DFT results

Task: estimate the r²SCAN+U result for BIG (Bi3Fe5O12).
Answer: magnetization M 0.25 μ_B/atom